disilicon dinitride oxide (110) [Cmc2_1]/tantalum carbide (100) [Fm-3m] stack
functional: r2SCAN+rVV10
remark: this method missed its lab check
electronic permittivity of the film along the normal: 3.20

titanium diboride/InAlAs2(001) interface
functional: r2SCAN meta-GGA
interface energy: 2.28 J/m²

interface of In0.625Al0.25Ga0.125P with gallium arsenide grown on In0.0625Al0.9375As(001)
functional: HSE06 with spin–orbit coupling
electron barrier from the first layer into the second: -0.268 eV
hole barrier from the first layer into the second: -0.614 eV
calculated first layer's gap: 2.086 eV
calculated second layer's gap: 1.205 eV

largely disordered LuPt/a-Al2O3 stack, with 2 interfacial O atoms per nm²
functional: r2SCAN with HSE06 band edges
remark: a learned potential made the glass; doubtful
hole barrier: 4.889 eV

BeAu/zinc oxide (0001) interface
functional: r2SCAN meta-GGA
interface energy: -3.22 J/m²

Ni2B on CdZnTe2(001)
functional: r2SCAN with HSE06 band edges
remark: this method failed its lab check
electron barrier: 0.93 eV
hole barrier: 0.55 eV

untwinned (type-A) NiSi2(111)/Si(111) heterointerface with Se atoms occupying Si sites, 1.95×10¹⁴/cm²
functional: r2SCAN meta-GGA
remark: a lone dopant may differ; an idealized interface; this method failed its lab check
energy relative to the main interface site (in place of Si, in the interior of NiSi2): 1.21 eV

two-layer YCI slab
functional: r2SCAN+rVV10
remark: this method failed a lab check: normal stiffness
normal stiffness: 40.8 GPa/nm

I-42d CuGaS2(110) on P-4m2 InGaAs2(100) [zincblende (110)]
functional: r2SCAN+rVV10
work of separation: 0.48 J/m²
shortest distance across: 2.33 Å
interface dipole: 0.37 eV

I-42d ZnSnAs2(100) on F-43m CdSe(100), fit 3
functional: r2SCAN+rVV10
shortest distance across: 2.50 Å

Hg0.3125Zn0.6875Se/InP on InP(110)
functional: HSE06 with spin–orbit coupling
hole barrier from the first layer into the second: -0.127 eV
calculated first layer's gap: 1.185 eV
calculated second layer's gap: 1.384 eV

Ti(0001) on ZrSiO4(101) (zircon structure)
functional: r2SCAN+rVV10
remark: this method failed its lab check
work of separation: 2.40 J/m²
work of adhesion (at most twice the metal's surface energy): 2.40 J/m²
contact angle: 90 degrees

crystalline HfMoC2 on amorphous HfO2 with 4.5 O/nm² between them
functional: r2SCAN with HSE06 band edges
remark: a learned potential made the glass; doubtful
hole barrier: 3.918 eV

barium zincate (10-10) [P3_121] on yttrium oxyfluoride (0001) [R-3m]
functional: r2SCAN+rVV10 with HSE06 band edges
valence offset (film less substrate): 0.70 eV
conduction offset (film less substrate): -1.98 eV

scandium arsenide/cadmium sulfide (0001) interface
functional: r2SCAN with HSE06 band edges
remark: this method failed a lab check: a barrier's change between two contacts on one III–V crystal; this method failed a lab check: a barrier's change between two nitrides or other such compounds on Si or Ge
electron barrier: 0.28 eV
hole barrier: 1.88 eV

Fm-3m Al(110) on P-4m2 InGaP2(112) [zincblende (110)]
functional: r2SCAN+rVV10 with HSE06 band edges
remark: this method failed a lab check: a barrier's change between two metals on one substrate
electron barrier: 1.04 eV
hole barrier: 0.74 eV